crystal & space group & method & computed electronic band gap [eV] \\
\hline
RhSnF₇ & C222₁, no. 20 & HSE & 3.46 \\